Simulation summary

transition-state theory on rev-vdW-DF2//r2SCAN+rVV10 predicts that the reaction [C2H3O2]* + HfI4 → I* + [C2H3O2]HfI3 at a full inhibitor layer of acetic acid (bound by AcOH + NH2* → C2H3O2* + NH3; 4.3 per nm²) on a-Si$_3$N$_4$ surface bearing 4.3 NH$_2$ groups and 4.3 NH groups per nm² (1.16 nm² cell, gas at 10 Pa) (remark: not checked against measurements; its edge-sharing tetrahedra may be unusually reactive; one patch of a glass that a learned potential made; the slab has a lower form; with estimated vibrations) has a log10 of the rate constant from the adsorbed state in s⁻¹ at 250 °C of -12.7.

transition-state theory on optB88-vdW//r2SCAN+rVV10 gives the reaction Mo(CO)5* + H2 → Mo(CO)4(H2)* + CO on amorphous SiO2 with 4.1 OH per nm², carrying the product of Mo(CO)6 → Mo(CO)5* + CO (1.45 nm² cell, gas at 10 Pa) (remark: not checked against measurements; a higher saddle may lie on the way; an unconfirmed saddle; from a constrained structure, not a true saddle; one patch of a glass that a learned potential made; the slab has a lower form) a log10 of the rate constant from the adsorbed state in s⁻¹ at 250 °C of -1.6.

transition-state theory on HSE06-D3(BJ)//r2SCAN+rVV10 predicts that the reaction HfCp(OMe)3 → Hf(C5H5)(OMe)2* + OMe* (HfCp(OMe)3 = (cyclopentadienyl)trimethoxohafnium) on non-crystalline Al$_2$O$_3$ with 7.2 surface OH groups per square nanometer (1.11 nm² cell, gas at 10 Pa) (remark: r2SCAN+rVV10 missed its lab check on sticking probabilities; a lower path may exist; crowded by its periodic images; one patch of a glass that a learned potential made; the slab has a lower form; with estimated vibrations) has a log10 of the rate constant from the adsorbed state in s⁻¹ at 250 °C of 7.0.

transition-state theory on rev-vdW-DF2//r2SCAN+rVV10 predicts that the reaction Ru(PhEt)(Et-chd) → Ru(PhEt)* + Et-chd* (Ru(PhEt)(Et-chd) = (1-ethyl-1,4-cyclohexadiene)(ethylbenzene)ruthenium) at a full inhibitor layer of butanethiol (bound by BuSH → C4H9S* + ½ H2; 5.7 per nm²) on bare Ru(0001) (1.57 nm² cell, gas at 10 Pa) (remark: not checked against measurements; a surface atom is drawn up, over an unknown barrier; from a constrained structure, not a true saddle; its electronic state is in doubt; with estimated vibrations) has a log10 of the rate constant from the adsorbed state in s⁻¹ at 250 °C of -59.9.